{"formula": "non-crystalline In–Ga–Zn oxide with [In]:[Ga]:[Zn] = 1:3:2", "case": "metal with a share of the trapped electrons at interstitial H (charge -1; with two electrons trapped on metals)", "xc": "HSE06 on r2SCAN geometries", "remark": "such values missed their lab check; a learned potential made the glass; some sites include a lasting rearrangement of the glass; most sites are probably less stable than at charge +1", "⁷¹Ga nuclear quadrupole coupling constant C_Q (largest absolute value, 15 sites with Ga in that position) [MHz]": 32.9, "1σ width of the distribution of ⁷¹Ga quadrupolar coupling magnitudes C_Q over 15 sites where that atom is gallium [MHz]": 6.6}
{"formula": "amorphous In-Ga mixed oxide with a molar In-to-Ga ratio of 3:1", "case": "nearest metal to an H on metal at an O vacancy holding two H (charge 0)", "xc": "LAK on r2SCAN geometries", "remark": "such values missed their lab check; a learned potential made the glass", "mean absolute ⁷¹Ga quadrupolar coupling constant C_Q over 6 sites where that atom is Ga [MHz]": 21.7, "lowest absolute value of e²qQ/h (C_Q) for ⁷¹Ga among 6 such sites occupied by gallium [MHz]": 12.2, "⁷¹Ga nuclear quadrupole coupling constant C_Q (largest absolute value, 6 sites with Ga in that position) [MHz]": 34.3, "1σ width of the distribution of ⁷¹Ga quadrupolar coupling magnitudes C_Q over 6 sites where that atom is gallium [MHz]": 10.1}
{"formula": "amorphous Ga₂O₃ (a-Ga₂O₃)", "case": "metal atom (of those within 4 Å) whose 1s level changes most at an O vacancy (charge +2)", "xc": "LAK on r2SCAN geometries", "remark": "such values missed their lab check; a learned potential made the glass; some sites aren't minima in HSE06; some sites include a lasting rearrangement of the glass", "mean absolute ⁷¹Ga quadrupolar coupling constant C_Q over 16 sites where that atom is Ga [MHz]": 27.6, "lowest absolute value of e²qQ/h (C_Q) for ⁷¹Ga among 16 such sites occupied by gallium [MHz]": 9.6, "⁷¹Ga nuclear quadrupole coupling constant C_Q (largest absolute value, 16 sites with Ga in that position) [MHz]": 53.4, "1σ width of the distribution of ⁷¹Ga quadrupolar coupling magnitudes C_Q over 16 sites where that atom is gallium [MHz]": 13.1, "size of the quadrupole coupling C_Q of ⁷¹Ga (mean over the 12 sites where it's bonded to 4 O) [MHz]": 30.4, "size of the quadrupole coupling C_Q of ⁷¹Ga (mean over the 3 sites where it's bonded to 5 O) [MHz]": 17.0}
{"formula": "InGaZnO₄ (amorphous, low density, 5.24 g/cm³)", "case": "metal with a share of the trapped electrons at an O vacancy holding one H (charge -1; with two electrons trapped on metals)", "xc": "DFT (r2SCAN)", "remark": "such values missed their lab check; a learned potential made the glass; some sites may ionize in a larger cell; most sites are probably less stable than at charge +1", "⁷¹Ga nuclear quadrupole coupling constant C_Q (largest absolute value, 7 sites with Ga in that position) [MHz]": 33.6, "1σ width of the distribution of ⁷¹Ga quadrupolar coupling magnitudes C_Q over 7 sites where that atom is gallium [MHz]": 9.1}
{"formula": "non-crystalline In–Ga–Zn oxide with [In]:[Ga]:[Zn] = 1:3:6", "case": "metal with a share of the trapped electrons at an O vacancy (charge 0)", "xc": "DFT (r2SCAN)", "remark": "such values missed their lab check; a learned potential made the glass; some sites may ionize in a larger cell; some sites include a lasting rearrangement of the glass", "mean absolute ⁷¹Ga quadrupolar coupling constant C_Q over 19 sites where that atom is Ga [MHz]": 21.5, "lowest absolute value of e²qQ/h (C_Q) for ⁷¹Ga among 19 such sites occupied by gallium [MHz]": 5.6, "⁷¹Ga nuclear quadrupole coupling constant C_Q (largest absolute value, 19 sites with Ga in that position) [MHz]": 55.9, "1σ width of the distribution of ⁷¹Ga quadrupolar coupling magnitudes C_Q over 19 sites where that atom is gallium [MHz]": 10.9}
{"formula": "amorphous Ga-Zn mixed oxide with a molar Ga-to-Zn ratio of 5:1", "case": "metal atom (of those within 4 Å) whose 1s level changes most at interstitial H (charge +1)", "xc": "HSE06 on r2SCAN geometries", "remark": "such values missed their lab check; a learned potential made the glass; some sites include a lasting rearrangement of the glass", "⁷¹Ga nuclear quadrupole coupling constant C_Q (largest absolute value, 4 sites with Ga in that position) [MHz]": 20.9, "1σ width of the distribution of ⁷¹Ga quadrupolar coupling magnitudes C_Q over 4 sites where that atom is gallium [MHz]": 4.5}
{"formula": "non-crystalline In–Ga–Zn oxide with [In]:[Ga]:[Zn] = 2:1:1", "case": "metal atom (of those within 4 Å) whose 1s level changes most at an O vacancy (charge +2)", "xc": "LAK on r2SCAN geometries", "remark": "such values missed their lab check; a learned potential made the glass; some sites include a lasting rearrangement of the glass", "mean absolute ⁷¹Ga quadrupolar coupling constant C_Q over 4 sites where that atom is Ga [MHz]": 26.9, "lowest absolute value of e²qQ/h (C_Q) for ⁷¹Ga among 4 such sites occupied by gallium [MHz]": 12.1, "⁷¹Ga nuclear quadrupole coupling constant C_Q (largest absolute value, 4 sites with Ga in that position) [MHz]": 39.7, "1σ width of the distribution of ⁷¹Ga quadrupolar coupling magnitudes C_Q over 4 sites where that atom is gallium [MHz]": 14.1}
{"formula": "non-crystalline In–Ga–Zn oxide with [In]:[Ga]:[Zn] = 1:4:1", "case": "nearest metal to an H on metal at interstitial H (charge -1)", "xc": "HSE06 on r2SCAN geometries", "remark": "such values missed their lab check; a learned potential made the glass; some sites include a lasting rearrangement of the glass; most sites probably have a lower form", "mean absolute ⁷¹Ga quadrupolar coupling constant C_Q over 6 sites where that atom is Ga [MHz]": 19.8, "lowest absolute value of e²qQ/h (C_Q) for ⁷¹Ga among 6 such sites occupied by gallium [MHz]": 10.9, "⁷¹Ga nuclear quadrupole coupling constant C_Q (largest absolute value, 6 sites with Ga in that position) [MHz]": 24.0, "1σ width of the distribution of ⁷¹Ga quadrupolar coupling magnitudes C_Q over 6 sites where that atom is gallium [MHz]": 5.1}
{"formula": "amorphous In-Ga mixed oxide with a molar In-to-Ga ratio of 1:1", "case": "metal with a share of the trapped electrons at an O vacancy (charge 0)", "xc": "HSE06 on r2SCAN geometries", "remark": "such values missed their lab check; a learned potential made the glass; some sites may ionize in a larger cell; some sites aren't minima in HSE06; some sites include a lasting rearrangement of the glass", "mean absolute ⁷¹Ga quadrupolar coupling constant C_Q over 14 sites where that atom is Ga [MHz]": 21.0, "lowest absolute value of e²qQ/h (C_Q) for ⁷¹Ga among 14 such sites occupied by gallium [MHz]": 13.0, "⁷¹Ga nuclear quadrupole coupling constant C_Q (largest absolute value, 14 sites with Ga in that position) [MHz]": 40.2, "1σ width of the distribution of ⁷¹Ga quadrupolar coupling magnitudes C_Q over 14 sites where that atom is gallium [MHz]": 6.7, "size of the quadrupole coupling C_Q of ⁷¹Ga (mean over the 11 sites where it's bonded to 3 O) [MHz]": 22.1, "size of the quadrupole coupling C_Q of ⁷¹Ga (mean over the 3 sites where it's bonded to 4 O) [MHz]": 16.9}
{"formula": "non-crystalline In–Ga–Zn oxide with [In]:[Ga]:[Zn] = 4:2:3", "case": "nearest metal to an H on metal at an O vacancy holding one H (charge -1; with two electrons trapped on metals)", "xc": "DFT (r2SCAN)", "remark": "such values missed their lab check; a learned potential made the glass; some sites may ionize in a larger cell; some sites include a lasting rearrangement of the glass; most sites are probably less stable than at charge +1", "mean absolute ⁷¹Ga quadrupolar coupling constant C_Q over 5 sites where that atom is Ga [MHz]": 21.3, "lowest absolute value of e²qQ/h (C_Q) for ⁷¹Ga among 5 such sites occupied by gallium [MHz]": 15.9, "⁷¹Ga nuclear quadrupole coupling constant C_Q (largest absolute value, 5 sites with Ga in that position) [MHz]": 25.9, "1σ width of the distribution of ⁷¹Ga quadrupolar coupling magnitudes C_Q over 5 sites where that atom is gallium [MHz]": 4.4}
{"formula": "amorphous In-Ga oxide (In:Ga = 1:5)", "case": "nearest metal to an H on metal at an O vacancy holding one H (charge -1; with two electrons trapped on metals)", "xc": "HSE06 on r2SCAN geometries", "remark": "such values missed their lab check; a learned potential made the glass; some sites include a lasting rearrangement of the glass; most sites are probably less stable than at charge +1", "mean absolute ⁷¹Ga quadrupolar coupling constant C_Q over 6 sites where that atom is Ga [MHz]": 19.9, "lowest absolute value of e²qQ/h (C_Q) for ⁷¹Ga among 6 such sites occupied by gallium [MHz]": 9.0, "⁷¹Ga nuclear quadrupole coupling constant C_Q (largest absolute value, 6 sites with Ga in that position) [MHz]": 31.4, "1σ width of the distribution of ⁷¹Ga quadrupolar coupling magnitudes C_Q over 6 sites where that atom is gallium [MHz]": 7.4}
{"formula": "amorphous In-Ga-Zn oxide (In:Ga:Zn = 1:2:1)", "case": "nearest metal to an H on metal at an O vacancy holding one H (charge +1)", "xc": "HSE06 on r2SCAN geometries", "remark": "such values missed their lab check; a learned potential made the glass; some sites include a lasting rearrangement of the glass", "mean absolute ⁷¹Ga quadrupolar coupling constant C_Q over 8 sites where that atom is Ga [MHz]": 19.4, "lowest absolute value of e²qQ/h (C_Q) for ⁷¹Ga among 8 such sites occupied by gallium [MHz]": 4.0, "⁷¹Ga nuclear quadrupole coupling constant C_Q (largest absolute value, 8 sites with Ga in that position) [MHz]": 30.6, "1σ width of the distribution of ⁷¹Ga quadrupolar coupling magnitudes C_Q over 8 sites where that atom is gallium [MHz]": 9.0}
{"formula": "amorphous Ga-Zn oxide (Ga:Zn = 1:5)", "case": "metal with a share of the trapped electrons at an O vacancy (charge 0)", "xc": "HSE06 on r2SCAN geometries", "remark": "such values missed their lab check; a learned potential made the glass", "mean absolute ⁷¹Ga quadrupolar coupling constant C_Q over 4 sites where that atom is Ga [MHz]": 15.3, "lowest absolute value of e²qQ/h (C_Q) for ⁷¹Ga among 4 such sites occupied by gallium [MHz]": 9.4, "⁷¹Ga nuclear quadrupole coupling constant C_Q (largest absolute value, 4 sites with Ga in that position) [MHz]": 19.2, "1σ width of the distribution of ⁷¹Ga quadrupolar coupling magnitudes C_Q over 4 sites where that atom is gallium [MHz]": 4.1}
{"formula": "amorphous Ga-Zn mixed oxide with a molar Ga-to-Zn ratio of 2:1", "case": "metal with a share of the trapped electrons at an O vacancy holding one H (charge -1; with two electrons trapped on metals)", "xc": "HSE06 on r2SCAN geometries", "remark": "such values missed their lab check; a learned potential made the glass; some sites include a lasting rearrangement of the glass; most sites are probably less stable than at charge +1", "mean absolute ⁷¹Ga quadrupolar coupling constant C_Q over 11 sites where that atom is Ga [MHz]": 23.8, "lowest absolute value of e²qQ/h (C_Q) for ⁷¹Ga among 11 such sites occupied by gallium [MHz]": 12.2, "⁷¹Ga nuclear quadrupole coupling constant C_Q (largest absolute value, 11 sites with Ga in that position) [MHz]": 33.6, "1σ width of the distribution of ⁷¹Ga quadrupolar coupling magnitudes C_Q over 11 sites where that atom is gallium [MHz]": 6.8}
{"formula": "non-crystalline In–Ga–Zn oxide with [In]:[Ga]:[Zn] = 1:1:4", "case": "nearest metal to an H on metal at interstitial H (charge -1)", "xc": "DFT (r2SCAN)", "remark": "such values missed their lab check; a learned potential made the glass; some sites include a lasting rearrangement of the glass; most sites probably have a lower form", "⁷¹Ga nuclear quadrupole coupling constant C_Q (largest absolute value, 4 sites with Ga in that position) [MHz]": 29.0, "1σ width of the distribution of ⁷¹Ga quadrupolar coupling magnitudes C_Q over 4 sites where that atom is gallium [MHz]": 3.8}
{"formula": "non-crystalline In–Ga–Zn oxide with [In]:[Ga]:[Zn] = 1:1:2", "case": "metal with a share of the trapped electrons at an O vacancy (charge 0)", "xc": "LAK on r2SCAN geometries", "remark": "such values missed their lab check; a learned potential made the glass; some sites include a lasting rearrangement of the glass", "mean absolute ⁷¹Ga quadrupolar coupling constant C_Q over 14 sites where that atom is Ga [MHz]": 17.6, "lowest absolute value of e²qQ/h (C_Q) for ⁷¹Ga among 14 such sites occupied by gallium [MHz]": 7.6, "⁷¹Ga nuclear quadrupole coupling constant C_Q (largest absolute value, 14 sites with Ga in that position) [MHz]": 29.7, "1σ width of the distribution of ⁷¹Ga quadrupolar coupling magnitudes C_Q over 14 sites where that atom is gallium [MHz]": 6.6}
{"formula": "amorphous Ga-Zn mixed oxide with a molar Ga-to-Zn ratio of 1:1", "case": "metal with a share of the trapped electrons at an O vacancy holding one H (charge -1; with two electrons trapped on metals)", "xc": "DFT (r2SCAN)", "remark": "such values missed their lab check; a learned potential made the glass; most sites are probably less stable than at charge +1", "⁷¹Ga nuclear quadrupole coupling constant C_Q (largest absolute value, 8 sites with Ga in that position) [MHz]": 29.4, "1σ width of the distribution of ⁷¹Ga quadrupolar coupling magnitudes C_Q over 8 sites where that atom is gallium [MHz]": 4.7}
{"formula": "amorphous Ga-Zn mixed oxide with a molar Ga-to-Zn ratio of 1:2", "case": "metal atom (of those within 4 Å) whose 1s level changes most at interstitial H (charge +1)", "xc": "DFT (r2SCAN)", "remark": "such values missed their lab check; a learned potential made the glass; most sites include a lasting rearrangement of the glass", "mean absolute ⁷¹Ga quadrupolar coupling constant C_Q over 5 sites where that atom is Ga [MHz]": 14.0, "lowest absolute value of e²qQ/h (C_Q) for ⁷¹Ga among 5 such sites occupied by gallium [MHz]": 9.1, "⁷¹Ga nuclear quadrupole coupling constant C_Q (largest absolute value, 5 sites with Ga in that position) [MHz]": 21.6, "1σ width of the distribution of ⁷¹Ga quadrupolar coupling magnitudes C_Q over 5 sites where that atom is gallium [MHz]": 5.6}
{"formula": "amorphous In-Ga oxide (In:Ga = 1:2)", "case": "metal atom (of those within 4 Å) whose 1s level changes most at an O vacancy (charge +2)", "xc": "LAK on r2SCAN geometries", "remark": "such values missed their lab check; a learned potential made the glass; some sites include a lasting rearrangement of the glass", "mean absolute ⁷¹Ga quadrupolar coupling constant C_Q over 6 sites where that atom is Ga [MHz]": 27.9, "lowest absolute value of e²qQ/h (C_Q) for ⁷¹Ga among 6 such sites occupied by gallium [MHz]": 11.0, "⁷¹Ga nuclear quadrupole coupling constant C_Q (largest absolute value, 6 sites with Ga in that position) [MHz]": 61.0, "1σ width of the distribution of ⁷¹Ga quadrupolar coupling magnitudes C_Q over 6 sites where that atom is gallium [MHz]": 17.6}